ferroelectric lithium metaniobate [R3c, #161], Gd substitutional on Nb, substituted fraction x = 1/8 / GGA-PBEsol / unit-cell edge length a: 5.168 Å / lattice constant c: 13.99 Å / mean dopant–neighbour distance over the 6 closest atoms: 2.191 Å / relative variation of the volume per atom: 2.480 %